{"compound": "lead telluride", "system": "thin (11-20)-oriented layer, approximately 11 Å thick", "method": "PBEsol", "lattice constant a [Å]": 7.741, "lattice constant b [Å]": 7.846, "mean distance to the nearest neighbour [Å]": 3.137, "height between the outermost atoms [Å]": 8.800}
{"compound": "trigonal HfZrC", "space_group": "P3m1", "method": "r2SCAN", "lattice constant a [Å]": 3.304, "lattice constant c [Å]": 5.380, "density [g/cm³]": 9.199, "mean distance to the nearest neighbour [Å]": 2.282, "shortest distance between two atoms [Å]": 2.271}
{"compound": "tetragonal CaFeIrP2", "space_group": "I-4m2", "method": "r2SCAN", "lattice constant a [Å]": 3.917, "lattice constant c [Å]": 9.828}
{"compound": "orthorhombic CaN6", "space_group": "Fddd", "system": "selenium at the nitrogen position (3-fold site), 2.08% Se substitution", "method": "HSE06", "lattice constant a [Å]": 5.995, "lattice constant b [Å]": 11.19, "lattice constant c [Å]": 11.67, "mean distance from the doped site to its nearest neighbour [Å]": 2.003, "change in volume per atom [%]": 3.893}
{"compound": "tetragonal ordered Zr0.5Ti0.5N", "space_group": "I41/amd", "method": "r2SCAN", "lattice constant a [Å]": 4.443, "lattice constant c [Å]": 8.815}
{"compound": "monoclinic Rh3Co7", "space_group": "Cm", "system": "silver at the rhodium position (next to 10 Co and 2 Rh), 1 out of 9", "method": "r2SCAN", "lattice constant a [Å]": 4.482, "lattice constant b [Å]": 12.96, "lattice constant c [Å]": 4.115, "mean distance from the doped site to its 12 nearest neighbours [Å]": 2.605, "change in volume per atom [%]": 0.798}
{"compound": "cubic K2HfTeO6", "space_group": "Fm-3m", "system": "tantalum at the hafnium position, 1 out of 4", "method": "r2SCAN", "lattice constant a [Å]": 8.026, "mean distance from the doped site to its 6 nearest neighbours [Å]": 1.997, "change in volume per atom [%]": 0.695}
{"compound": "La3Ir8In", "space_group": "R3m", "system": "Ge substituting for In, 1 in 4", "method": "r2SCAN", "lattice constant a [Å]": 5.440, "lattice constant c [Å]": 26.26, "mean distance from the doped site to its 16 nearest neighbours [Å]": 3.259, "change in volume per atom [%]": 0.255}